Formula; Space group; Theory; Theoretical band gap [eV]; experiment
rutile TiO2; P42/mnm; r2SCAN; 2.2; band gap = 3.1 eV (rutile, nominal reported gap)
Y3Gd5O12; I2_12_12_1; HSE06; 5.3; -